Crystal	Space group	Case	Method	Density of states within about 0.4 eV of the Fermi level [states/eV per atom]
UNi4Al	F-43m	Tl incorporated on the Al sublattice, 1 out of 4	LDA	1.641
Ba4LiAg3Cu4As8	I-42m	-	MS0	0.374